Calculated properties

## NbBr5 (niobium pentabromide) (space group I4/m, tetragonal)
r2SCAN results
theoretical band gap: 1.28 eV
experiment: NbBr5 (phase not stated): band gap 2.0 eV